{"compound": "C2H6Se6", "space_group": "P21/c", "system": "at 6 GPa", "method": "r2SCAN+D3(BJ)", "cell parameter a [Å]": 7.356, "unit cell dimension b [Å]": 3.721, "unit-cell parameter c [Å]": 14.30, "density [g cm⁻³]": 4.422, "average nearest-neighbor distance [Å]": 1.536, "shortest bond length from C to its first coordination sphere [Å]": 1.425}